We ran DFT (PBEsol) on trigonal ordered Sn0.25Si0.75 (space group P3m1, no. 156) and found that its lowest ω_opt(Γ) (< 0 if imaginary) is 65.36 cm-1, its mean κ_lat (T = 300 K) is 41.75 W/m·K, its phonon thermal conductivity perpendicular to the c-axis at 300 K is 48.47 W/m·K, its lattice thermal conductivity in the c direction at 300 K is 28.31 W/m·K and its average lattice thermal conductivity of the isotopically pure crystal at 300 K is 46.54 W/m·K. We ran MACE-MPA-0 (machine-learned potential) on tetragonal Mo4W5 (space group I4/mmm, no. 139) and found that its lowest ω_opt(Γ) (< 0 if imaginary) is 112.9 cm-1. We ran PET-MAD-S 1.6 (machine-learned potential) on rhombohedral Bi2Ru3Ti2 (space group R3m, no. 160) and found that its lowest ω_opt(Γ) (< 0 if imaginary) is 87.06 cm-1. When tetragonal AgRuHfY (space group P4mm, no. 99) is calculated with PET-MAD-S 1.6 (machine-learned potential), the lowest ω_opt(Γ) (< 0 if imaginary) is 84.41 cm-1. When rhombohedral NbSc2LiO6 (space group R3, no. 146) ((0001) biaxial strain, ε = +3%) is calculated with HSE06 hybrid DFT, the lowest ω_opt(Γ) (< 0 if imaginary) is 149.8 cm-1. When tetragonal zinc aluminum selenide (space group I-42m, no. 121) (+2% biaxial strain in (110), no Poisson relaxation) is calculated with HISS, the lowest ω_opt(Γ) (< 0 if imaginary) is 94.75 cm-1. When trigonal beryllium monosulfide (space group P-3m1, no. 164) ((0001) biaxial strain, ε = -1%) is calculated with rVV10, the lowest ω_opt(Γ) (< 0 if imaginary) is 160.5 cm-1. When rhombohedral zirconium(IV) telluride (space group R-3m, no. 166) (+2.4% [11-20] uniaxial strain) is calculated with rVV10, the lowest ω_opt(Γ) (< 0 if imaginary) is 90.98 cm-1. We ran DFT (PBEsol) on tetragonal CsMgRbF4 (space group I4mm, no. 107) (in the RbMgTlF4 lattice) and found that its lowest ω_opt(Γ) (< 0 if imaginary) is 75.09 cm-1, its average ε_∞ is 2.384, its zero-frequency electronic refractive index (directional average) is 1.544 and its double refraction (n_e − n_o) is -0.009. When triclinic NbZnLaCaO6 (space group P1, no. 1) is calculated with DFT (PBEsol), the lowest ω_opt(Γ) (< 0 if imaginary) is 42.56 cm-1, the average ε_∞ is 5.171 and the zero-frequency electronic refractive index (directional average) is 2.274. When trigonal SnPb2SSe2 (space group P-3m1, no. 164) ((10-10) biaxial strain, ε = -2%) is calculated with DFT (PBEsol), the lowest ω_opt(Γ) (< 0 if imaginary) is 47.01 cm-1. We ran DFT (PBEsol) on orthorhombic MgCa3O4 (space group Cmmm, no. 65) (+0.8% [001] uniaxial strain) and found that its lowest ω_opt(Γ) (< 0 if imaginary) is 132.9 cm-1, its average ε_∞ is 3.799 and its zero-frequency electronic refractive index (directional average) is 1.949. We ran r2SCAN meta-GGA on Nb2CSb MAX phase and found that its lowest ω_opt(Γ) (< 0 if imaginary) is 87.49 cm-1. When Li2CdSnS4 (space group I-42m) is calculated with PET-OMAD-S (machine-learned potential), the lowest ω_opt(Γ) (< 0 if imaginary) is 71.54 cm-1. We ran WC on PbCaS2 (space group R-3m) and found that its lowest ω_opt(Γ) (< 0 if imaginary) is 86.10 cm-1. We ran PET-OMat-S (machine-learned potential) on rhombohedral Cu3Mg2S4Te (space group R3m, no. 160) (+3% [0001] uniaxial strain, lateral dimensions fixed) and found that its lowest ω_opt(Γ) (< 0 if imaginary) is 24.95 cm-1.